DFT results

PrPdCd (P-62m) was studied in DFT (r2SCAN), where its bulk modulus equals 81 GPa. Within DFT (r2SCAN), Ni2Al9 (P21/c) is found to have a bulk modulus of 112 GPa. Y4PtIn3 (P4/mmm) was studied in DFT (r2SCAN), where its bulk modulus equals 70 GPa. Within DFT (r2SCAN), HfZn3Ga3 (R-3m) is found to have a bulk modulus of 88 GPa. TaCu4Au (F-43m) was studied in DFT (r2SCAN), where its bulk modulus equals 198 GPa. Within DFT (r2SCAN), SrBAsO5 (P3121) is found to have a bulk modulus of 92 GPa. C14H38N4NiO10 (P-1) was studied in r2SCAN+rVV10, where its bulk modulus equals 19 GPa. Within DFT (r2SCAN), Zn2In3Ga4 (C2/m) is found to have a bulk modulus of 51 GPa. ErCo3Ga2 (P6/mmm) was studied in DFT (r2SCAN), where its bulk modulus equals 137 GPa. LiY(CN2)2 (Pbcn) was studied in DFT (r2SCAN), where its bulk modulus equals 40 GPa. Within DFT (r2SCAN), La2O2Te (I4/mmm) is found to have a bulk modulus of 72 GPa. Au2Zn5 (C2/c) was studied in DFT (r2SCAN), where its bulk modulus equals 103 GPa.